DFT results

Within harmonic transition-state theory on optB88-vdW//rev-vdW-DF2, the surface reaction between MoOF4* and BH2* giving MoOF3* and BH2F* on molybdenum (110) (remark: the same calculation in rev-vdW-DF2 missed its lab check on barriers) is found to have a log10 of the forward rate constant in s⁻¹ (200 °C, per site at unit coverages) of 3.2, a log10 of the forward rate constant in s⁻¹ (300 °C, per site at unit coverages) of 4.9, a log10 of the forward rate constant in s⁻¹ (400 °C, per site at unit coverages) of 6.1 and a log10 of the backward rate constant in s⁻¹ (300 °C, per site at unit coverages) of 2.4.
The Ir_Si defect in α-quartz SiO2 (charge 0, spin 3/2, about C1 symmetry, nucleus: Si with 4 O at 1.61 to 1.62 Å, 3.19 Å from the atom with the most spin) was studied in HSE06 (remark: the isotropic part lacks core polarization), where its isotropic ²⁹Si hyperfine coupling a equals -3.08 MHz and its axial ²⁹Si hyperfine coupling b (A∥ = a + 2b) equals -0.76 MHz.
Within transition-state theory on rev-vdW-DF2//r2SCAN+rVV10 (no better than guessing on published processes), the initial uptake of MoO2Cl2 with no inhibitor on bare Mo(110) surface relative to amorphous TiO2 with 4.1 OH nm⁻² (at 10 Pa precursor) (remark: this method missed its lab check on sticking probabilities; first steps on ideal surfaces, not a film's selectivity; one patch of a glass that a learned potential made; this approach missed its lab check on selectivity; uptake on Mo(110) may be too high; uptake on TiO2 may be too high) is found to have a log10 of the uptake rate on Mo(110) over that on TiO2 (250 °C) of 0.0, a log10 of the uptake rate on Mo(110) over that on TiO2 (400 °C) of 0.4 and a log10 of the uptake rate on Mo(110) over that on TiO2 (550 °C) of 1.1.
Within r2SCAN+rVV10, a free-standing (111) film of 5 cation layers cut from polar orthorhombic (Pca21) Hf0.5Zr0.5O2 (polar axis c, Hf and Zr in alternate planes, with 5 H2O taken up on each face per 45 Å² cell) (remark: not checked against measurements) is found to have an energy of the crystal that it was cut from relative to the bulk monoclinic (P21/c) phase of 38.7 meV per cation.
Within r2SCAN, an O atom (bonded to 4 Zn; 2.95 Å from the defect) at an O vacancy holding one H (charge +1; as H on metal; the missing O was bonded to 4 Zn; nearest metals Zn at 2.0 Å, Zn at 2.1 Å, Zn at 2.2 Å, Zn at 2.6 Å and Zn at 3.6 Å) in amorphous In-Zn-O with In:Zn = 1:5 (remark: not checked against measurements; a learned potential made the glass; includes a lasting rearrangement of the glass; without the cell's charged background, about 0.2 eV higher per unit of positive charge; with the core hole its sign may differ) is found to have an initial-state O 1s binding-energy shift (relative to its element's mean in the defect-free film) of 0.28 eV and an initial-state O 1s binding-energy shift (relative to the same atom without the defect) of 0.21 eV.
An O atom (neighbours Ga at 1.88 Å (which has 4 O), Zn at 2.00 Å (3 O), Zn at 2.10 Å (4 O), In at 2.18 Å (5 O); 2.97 Å from the defect) at an O vacancy (charge +2; the missing O was bonded to 1 In, 1 Ga and 2 Zn; nearest metals Zn at 2.2 Å, In at 2.5 Å, Ga at 2.7 Å, Zn at 3.0 Å and In at 3.5 Å) in amorphous InGaZnO4 generated with a cooling rate of 3 K/ps was studied in HSE06 ΔSCF on r2SCAN geometries (remark: not checked against measurements; a learned potential made the glass; includes a lasting rearrangement of the glass; without the cell's charged background, about 0.2 eV higher per unit of positive charge), where its core-level O 1s binding-energy shift (relative to its element's mean in the defect-free film) equals 0.87 eV.
The reaction [C5H7O2]* + HfCp(NMe2)3 → NMe2* + [C5H7O2]Hf(C5H5)(NMe2)2* (HfCp(NMe2)3 = (cyclopentadienyl)tris(dimethylamido)hafnium) at a full inhibitor layer of acetylacetone (enol) (bound by Hacac + OH* → C5H7O2* + H2O; 3.3 per nm²) on amorphous HfO2 film surface with an areal OH density of 6.7/nm² (supercell area of 1.19 nm²) was studied in r2SCAN+rVV10 (remark: not checked against measurements; one patch of a glass that a learned potential made), where its reaction energy (from the separated reactants to the adsorbed products) equals 0.45 eV.
Dicarbonyl(methylcyclopentadienyl)(nitrosyl)molybdenum adsorbed on a full inhibitor layer of (dimethylamino)trimethylsilane (bound by SiMe3(NMe2) → SiC5H14N* + ½ H2; 2.0 per nm²) on W (110), bare (surface cell area 1.48 nm², p = 10 Pa) was studied in transition-state theory on rev-vdW-DF2//r2SCAN+rVV10 (remark: not checked against measurements; with estimated vibrations), where its log10 of the equilibrium fractional coverage by the intact molecule, ignoring reactions (250 °C) equals -9.9.